formula  symmetry  case  measured  functional  remark  result
MgZn2S3  Cmc21  (100) surface, 17.4 Å film  -  HSE06  -  calculated band gap E$_{g}$ 3.93 eV
PdCoLaSb$_{2}$  P4/nmm, No. 129  -  -  PBEsol+DMFT  -  largest screened d-shell local moment in the paramagnetic phase 0.140 μB; maximum instantaneous local moment of a d shell 1.358 μB; m*/m$_{band}$ 1.194
LaPd2GeSb  Cmme  Pb substituting for Ge, 1 in 6  -  vdW-DF-C09  -  DOS within ~0.4 eV of E$_{F}$ 0.451 states/eV per atom
Ga$_{4}$Zn$_{3}$Sr$_{2}$Ge  P$\bar{4}$m2, No. 115  neutral antisite germanium on the zinc sublattice (Ge$_{\mathrm{Zn}}$) (5-fold site), 30-atom supercell, referenced to the pure elements  -  HSE06  doubtful: it includes the strain energy of another functional's geometry  E$_{form}$ -0.09 eV
ScZnIn2  Cmcm  (001) surface, 5.0 Å film  -  mBEEF  -  vacuum work function 3.96 eV
Ga$_{6}$P$_{3}$As$_{2}$Sb  Pmm2, No. 25  neutral gallium vacancy defect (Vac$_{\mathrm{Ga}}$) (site 1 of 6), 24-atom supercell, referenced to the pure elements  -  PBEsol  doubtful  E$_{form}$ 3.26 eV
MoWNb$_{2}$  P4/mmm, No. 123  neutral antisite tungsten on the molybdenum sublattice (W$_{\mathrm{Mo}}$), 32-atom supercell, referenced to the pure elements  -  r²SCAN  -  E$_{form}$ 0.20 eV
double perovskite NbHoBa$_{2}$O$_{6}$  -  -  -  r2SCAN-L  -  net spin moment 0.40 Bohr magnetons per atom
half-Heusler PtLuSb  -  (1 1 0) slab, t$_{film}$ = 11.4 Å  -  HISS  doubtful: it includes the strain energy of another functional's geometry  surface energy 1.37 J/m^2
In$_{2}$ScLu$_{3}$F$_{14}$  Imm2, No. 44  -  -  SevenNet-0 (machine-learned potential)  -  ΔH$_{f}$ -3.61 eV/atom
SrLa2InN  P2/m  Ge substituting for In, 1 in 6  -  r²SCAN  -  DOS within ~0.4 eV of E$_{F}$ 0.425 states/eV per atom
PbLi$_{2}$Na$_{2}$Sb$_{2}$  R$\bar{3}$m, No. 166  (0001) slab, t$_{film}$ = 8.4 Å  -  r²SCAN  -  calculated band gap E$_{g}$ 1.00 eV
chalcopyrite ZnGeAs2  I-42d  Nb substituting for Ge, 1 in 10  -  r2SCAN+rVV10  -  substitutional energy 0.80 eV
CaF2  Fm-3m  (311) surface, 6.5 Å film  bulk CaF2 (Fm-3m): band gap = 12.5 eV  HISS  -  calculated band gap E$_{g}$ 9.11 eV
ZrZn$_{2}$F$_{8}$  C2/m, No. 12  (0 0 1) slab, t$_{film}$ = 8.5 Å  -  r²SCAN  -  calculated band gap E$_{g}$ 5.48 eV
Au5Al  P-62m  neutral H interstitial, 36-atom cell  -  LDA  -  DOS within ~0.4 eV of E$_{F}$ 0.279 states/eV per atom